Computed values

CaZr2Ir2 (P4/mbm, tetragonal) by r²SCAN → bulk elastic modulus 136 GPa
V2ReC (Cmcm, orthorhombic) by r²SCAN → volumetric mass density 10.78 g/cm3, crystal binding energy relative to isolated atoms 6.55 eV/atom, DOS at E_F 0.627 per eV per atom
antifluorite Mg2Ge, (111) surface plane by HSE06, as a correction to r2SCAN+rVV10 → ionization energy (HSE06) 3.31 eV, HSE06 electron affinity 2.80 eV
hexagonal Al4SiC4 by a calculation of effective masses (r2SCAN on HSE06's structure, without spin-orbit coupling) → energy separation between the VBM and the opposite-spin valence band edge 0.00 eV
Zr2N (P4_2/mnm, tetragonal), (301) surface plane by r²SCAN → electron work function 3.1 eV
BaGa2SiS6 (P1, triclinic) by HSE06 → computed smallest valence-to-conduction band separation at the same k-point 4.03 eV, computed band-gap energy (incl. SOC) 3.89 eV, volumetric mass density 3.52 g/cm3, energy above the convex hull of competing phases 5 meV per atom [experiment: BaGa2SiS6 (trigonal, R3): band gap = 3.75 eV, density = 3.622 g/cm³ (calculated from lattice parameters, X-ray)]
Sr24PaV15O64 (R3m, rhombohedral) by r²SCAN → volumetric mass density 4.61 g/cm3, energy above the convex hull of competing phases 31 meV per atom, crystal binding energy relative to isolated atoms 6.02 eV/atom
CdAlAsSe (R3m, rhombohedral), point defect Sb_Se by r2SCAN+rVV10, against HSE06's band edges → acceptor transition level relative to the valence band maximum 0.95 eV, distance of the deepest charge transition level from the closer band edge 0.95 eV
Zn12ZrGe5O24 (P1) by r2SCANh → computed smallest valence-to-conduction band separation at the same k-point 3.75 eV, computed band-gap energy (incl. SOC) 3.75 eV, volumetric mass density 4.79 g/cm3, energy above the convex hull of competing phases 39 meV per atom
Mg2NbN3 (C2/c, monoclinic) by HSE06 → enthalpy of formation -1.1 eV/atom
double perovskite Sr2AlSbO6 by derived from HSE06, and from the study of doping limits (r2SCAN, against HSE06's band edges) → width of the Fermi-level window between the doping limits 2.42 eV
ordered Sb2Te2.5Se0.5 (Cm, monoclinic), (40-1) surface plane by r2SCAN+rVV10 → γ_surf 0.3 J m-2
Sr2Cr2F10·H2O (Cmce, orthorhombic), (111) surface plane by r2SCAN+U → γ_surf 0.6 J m-2
Zr3Cd (Pm-3m, cubic), no spin by r2SCAN+rVV10 → enthalpy of formation -0.1 eV/atom
ZnAlAsSe (Pmm2, orthorhombic) by HSE06 → enthalpy of formation -0.7 eV/atom
ordered ZrSn0.25Si1.75 (P-1, triclinic) by r²SCAN → bulk elastic modulus 121 GPa